{"compound": "monoclinic Al3BiSb2O6", "space_group": "C2/m", "method": "MACE-MPA-0 (machine-learned potential)", "average volume per atom [A^3/atom]": 13.4}
{"compound": "Cs4RbCuO2Te", "space_group": "P4/mmm", "system": "+2.25% shear strain between [110] and [001]", "method": "r2SCAN meta-GGA", "remark": "without LO-TO splitting", "top zone-centre optical mode [cm^-1]": 609}
{"compound": "trigonal Ru3CuAl2", "space_group": "P3m1", "system": "on the lattice of Ag3CuAl2", "method": "r2SCAN meta-GGA", "ρλ figure of merit for c-axis transport [10⁻¹⁶ Ω m²]": 34.47}
{"compound": "orthorhombic MgPt5", "space_group": "Cmmm", "system": "+1.5% uniaxial strain along [100]", "method": "EAM (force field)", "energy relative to the unstrained structure [meV/atom]": 1.040, "uniaxial stress (tension positive) [GPa]": 1.409}
{"compound": "Li2CdSnTeSe3", "space_group": "Cm", "method": "r2SCAN meta-GGA", "remark": "doubtful", "hole effective mass (harmonic mean over directions) [m0]": 0.470}
{"compound": "orthorhombic WMo3C4", "space_group": "Pmm2", "method": "r2SCAN meta-GGA", "theoretical E_gap [eV]": 0.00}
{"compound": "tetragonal Ru2GeGa", "space_group": "P4/mmm", "method": "GGA-PBEsol", "C13 [GPa]": 153.7, "C33 [GPa]": 378.4, "C44 [GPa]": 65.66, "free-carrier plasma energy averaged over all directions [eV]": 7.025, "Drude plasma frequency for light polarized in the basal plane [eV]": 7.094, "Drude ħω_p (c-axis component) [eV]": 6.883}
{"compound": "Al2BAs3", "space_group": "P3m1", "system": "+1% uniaxial strain along [0001]", "method": "MS2", "energy relative to the unstrained structure [meV/atom]": 1.148, "uniaxial stress (tension positive) [GPa]": 1.860}
{"compound": "tetragonal InBN2", "space_group": "P-4m2", "method": "GGA-PBEsol", "remark": "doubtful", "average ε∞": 8.267, "zero-frequency electronic refractive index (directional average)": 2.875}
{"compound": "tetragonal SrAu2ZnGa", "space_group": "I-4m2", "method": "TM", "average volume per atom [A^3/atom]": 21.1}
{"compound": "Fe2AlGaGe2", "space_group": "P4mm", "method": "r2SCAN meta-GGA", "average volume per atom [A^3/atom]": 14.1}
{"compound": "CdPdNiIn", "space_group": "F-43m", "method": "SOGGA11", "remark": "without LO-TO splitting", "top zone-centre optical mode [cm^-1]": 153}
{"compound": "tetragonal Rh2FeGa", "space_group": "P4/mmm", "method": "HSE06 hybrid DFT", "average volume per atom [A^3/atom]": 13.5}
{"compound": "orthorhombic PtCd2", "space_group": "Cmcm", "method": "GGA-PBEsol", "polycrystalline longitudinal elastic wave velocity vl [km s⁻¹]": 3.613, "S-wave velocity of the polycrystalline material [km s⁻¹]": 1.599, "Debye temperature from elastic constants [K]": 206.6}
{"compound": "hexagonal LiZn3", "space_group": "P63/mmc", "method": "r2SCAN meta-GGA", "ρ(300 K) [μΩ-cm]": 6.8}
{"compound": "cubic HfCu4Ga", "space_group": "F-43m", "method": "MACE-MPA-0 (machine-learned potential)", "average volume per atom [A^3/atom]": 13.7}